Simulation summary

Crystal & Space group & Method & Remark & ΔEf [eV/atom] \\
\hline
ZnPbS2 & R-3m & DFT (PBEsol) & - & -0.50 \\
CrMnV2O7 & C2 & DFT (LDA) & - & -2.51 \\
Heusler TiNi2Al & - & DFT (PBEsol) & - & -0.64 \\
Au2AgSn & Fm-3m & DFT (PBEsol) & - & -0.08 \\
ordered Sn1.5Ge0.5C & P3m1 & MACE-MPA-0 (machine-learned potential) & - & 0.63 \\
W3MoSe4Te4 & P3m1 & PW91 & doubtful: it includes the strain energy of another functional's geometry & -0.33 \\
KCu3O2 & R-3m & DFT (PBEsol) & - & -0.56 \\
Ca3CdCu2O6 & P2/m & PBE+D3(BJ) & doubtful: it includes the strain energy of another functional's geometry & -1.83 \\